[DFT-PBEsol] HgPdMgLi (F-43m), (110) facet, 4.6 Å film: work function = 3.78 eV
[MACE-MPA-0 (machine-learned potential)] BiSbI6, sheet: formation energy = -0.61 eV per atom
[DFT-PBE] In2AlScO6 (R3), point defect Zn_Al, 1 in 4 (remark: doubtful: it includes the strain energy of another functional's geometry): substitution energy = 5.55 eV
[DFT-PBE] stishovite (SiO2) (P42/mnm), (100) surface, 6.3 Å film (remark: doubtful: it includes the strain energy of another functional's geometry): surface energy = 1.09 J/m²; vs lab value: SiO2 (amorphous): mean surface energy 0.27 J/m² (surface enthalpy)
[DFT-PBEsol] ordered Sn0.5Si1.5GeC (Cm): formation energy = 0.41 eV per atom
[DFT-PBEsol] Pt4PdSr (P-6m2): formation energy = -0.49 eV per atom
[DFT-PBE] Na3AsSe4 (P-421c), (100) facet, 11.1 Å film: surface energy = 0.21 J/m²
[MACE-MPA-0 (machine-learned potential)] Sn3ZrHf2N8 (P1), point defect Vac_Sn^{0} (site 3 of 3), 28-atom cell, from the pure elements: formation energy = 5.36 eV
[WC] Mg2SnS3 (P-3m1), (10-10) surface, 9.8 Å film: electron affinity = 3.02 eV
[PW91] CdPbTe2 (R-3m), (11-20) facet, 8.8 Å film (remark: doubtful: it includes the strain energy of another functional's geometry): surface energy = 0.13 J/m²
[DFT-PBE] L10 ZnPt, (110) facet, 18.3 Å film: surface energy = 1.53 J/m²
[PET-OMAD-S+D3(BJ) (machine-learned potential)] Sn2HfS5Se (Cm): formation energy = -0.87 eV per atom
[MACE-MPA-0 (machine-learned potential)] antiperovskite PbCa3O (Pm-3m): longitudinal speed of sound in a polycrystal = 4.706 km/s, transverse speed of sound in a polycrystal = 2.882 km/s, elastic Debye temperature = 330.1 K
[SevenNet-0 (machine-learned potential)] Al4SiO8 (C2/m) (remark: without LO-TO splitting): highest zone-center phonon = 890 cm⁻¹
[rVV10] TiPBr (P3m1), point defect Ge_P, 1 in 9: net spin moment of the cell = 1 μB, largest spin moment on one atom = 0.137 μB
[DFT (LDA)] Al5GaN6 (Cm), point defect Sn_Al (site 5 of 5), 20% Sn: lattice constant a = 11.69 Å, lattice constant b = 3.139 Å, lattice constant c = 7.665 Å, mean distance from the doped site to its 4 nearest neighbours = 2.138 Å, change in volume per atom = 8.306 %